Computed values

At the derived from displacements and Berry phases for the dielectric response (r2SCAN) level, YMoO3 (Pnma) shows an ω_min of the polar optical modes of 120 cm⁻¹.
At the derived from displacements and Berry phases for the dielectric response (r2SCAN+U) level, Fe2Mo3O12 (Pbcn) shows an ω_min of the polar optical modes of 67 cm⁻¹.